Simulation summary

Task: estimate the r2SCAN meta-GGA result for Ru2Si (I4/mmm) (spin-orbit: if heavy).
Answer: minimum over directions of the phonon-limited resistivity ρ at 300 K (r2SCAN, with SOC correction if any) 21.96 μΩ-cm, maximum-to-minimum directional resistivity ratio from r2SCAN with any spin-orbit coupling correction 1.85, phonon contribution to the resistivity at 77 K from Ziman's formula with the r2SCAN functional and any spin-orbit coupling (SOC) correction 3.81 μΩ-cm, phonon-limited TCR at 300 K (r2SCAN, including any SOC correction) 0.366 % per K, τ_Drude (300 K, r2SCAN, SOC-corrected where applicable) 4.9 fs and Drude plasma energy at the r2SCAN level, with any correction for the spin-orbit interaction 6.24 eV

Q: What does HSE06 hybrid DFT give for K6NiC8 (I4/mmm)?
A: The theoretical smallest direct gap is 3.38 eV.

Task: estimate the r2SCAN meta-GGA result for a (100) slab of AuIn3Li2Pt2Ti3 (I-4m2).
Answer: surface energy per unit area 1.65 J/m²

Task: estimate the r2SCAN meta-GGA result for the (0001) surface of Mg3N2 (R3m) (remark: may be polar).
Answer: surface energy per unit area 1.46 J/m²

Task: estimate the optB86b-vdW result for Mo2S4Se2Si (C2/m).
Answer: net magnetization 0.00 μ_B/atom

Task: estimate the Boltzmann equation in r²SCAN+rVV10 result for Cd2P3SbSn2 (C2).
Answer: relative coherence contribution to the lattice thermal conductivity at 300 K (BTE, r2SCAN) 0.55 %, highest-to-lowest directional ratio of lattice thermal conductivity κl at 300 K obtained by solving the BTE with r2SCAN force constants 1.21, κ_lat along the lowest-conductivity axis (T = 300 K, BTE, r²SCAN) 7.62 W m⁻¹ K⁻¹, r2SCAN BTE mode-averaged phonon linewidth normalized by frequency at 300 K 0.83 % and directionally averaged lattice thermal conductivity κL at 300 K from the r2SCAN phonon BTE 8.38 W m⁻¹ K⁻¹

Q: What does r2SCAN meta-GGA give for a (112) slab of BReW (Ima2)?
A: The surface energy per unit area is 3.00 J/m².

Task: estimate the PBEsol, with HSE06's band energies result for CoNbSn (F-43m) (carriers: holes).
Answer: hole mobility along the highest-mobility axis (full matrix elements) 72 cm²/(V s), hole weighted mobility μw (mobility × DOS mass^(3/2)) 360 cm²/(V s), momentum scattering time of holes 38 fs, magnitude of the Seebeck coefficient at a hole concentration of 10¹⁸ cm⁻³ in that model 600 uV/K, acoustic-phonon contribution to the hole resistivity, to the nearest 5% 25 % and m*_DOS,h (HSE06 bands) 2.91 mₑ

Task: estimate the Boltzmann equation in r²SCAN+U result for Cu4O12Ta3Zn (R3) (temperature: 300).
Answer: mean phonon Γ/ω (r2SCAN+U, 300 K) 3.1 % and κC/(κP + κC) at T = 300 K (r2SCAN+U phonon BTE) 26.36 %

Task: estimate the r2SCAN meta-GGA result for a (120) slab of Ba3O5Ti (Amm2).
Answer: surface energy per unit area 0.83 J/m²

Q: What does revTPSS give for B2Co2La (I4/mmm)?
A: The formation energy per atom is -0.48 eV atom⁻¹.

Task: estimate the rev-vdW-DF2 result for BaBi3Ca2 (Cmmm).
Answer: formation energy per atom -0.43 eV atom⁻¹

Task: estimate the HSE06 hybrid DFT result for silicon carbide (P3m1).
Answer: theoretical smallest direct gap 2.77 eV, density 3.21 g/cm3 and energy above the convex hull of competing phases 64 meV atom⁻¹
In the lab, SiC (cubic, F-43m) shows a smallest direct gap of 6.0 eV (300 K). In the lab, SiC (phase not stated) shows a density of 3200 kg/m³ (filament).

Task: estimate the r²SCAN+rVV10 result for GaIrSe3 (Pnma).
Answer: net magnetization 0.00 μ_B/atom

Q: What does r2SCAN meta-GGA give for AsGaSZn (R3m)?
A: The volume per atom is 21.3 Å3/atom.

Q: What does r²SCAN+rVV10 give for MnReTa2 (Fm-3m)?
A: The elastic shear modulus is 139 GPa and the E is 357 GPa.

Task: estimate the r2SCAN meta-GGA result for LaZn2 (Imma).
Answer: elastic shear modulus 19 GPa and E 51 GPa

Task: estimate the r2SCAN meta-GGA result for molybdic oxide (P212121).
Answer: formation energy per atom -2.07 eV atom⁻¹
In experiments on MoO3 (Pnma), the formation enthalpy is -755.3 kJ/mol, or -1.957 eV/atom (298 K).

Task: estimate the r2SCAN meta-GGA result for Fe8Ru2Si9Ti (R-3m) (spin-orbit: if heavy).
Answer: logarithmic average phonon frequency ω_log in r2SCAN, including any spin-orbit correction 19.9 meV and λep⟨(ħω)²⟩ in r²SCAN, including any correction for spin–orbit coupling 90 meV²

Task: estimate the r²SCAN+rVV10 result for As7In4Rb9 (Cmce).
Answer: formation energy per atom -0.56 eV atom⁻¹

Q: What does r2SCAN meta-GGA give for Cs8Te (I4/m)?
A: The energy width ΔE of the transparent range above the lowest plasmon resonance is 2.76 eV, the photon-energy span of the hyperbolic band is 0.00 eV, the chroma C* is 42, the CIE 1976 lightness (L*) is 37, the CIE a* is 33 and the b* value is 25.

Task: estimate the r²SCAN+rVV10 result for La2GeTe (R-3m).
Answer: volume per atom 32.5 Å3/atom

Q: What does r2SCAN meta-GGA give for N3Sc4 (C2/c)?
A: The density is 3.98 g/cm3, the energy above the convex hull of competing phases is 16 meV atom⁻¹, the cohesion energy is 6.22 eV atom⁻¹ and the density of states at the Fermi level is 0.36 per eV per atom.

Q: What does r2SCAN meta-GGA give for In6O12PbTl (R-3)?
A: The formation energy per atom is -1.52 eV atom⁻¹.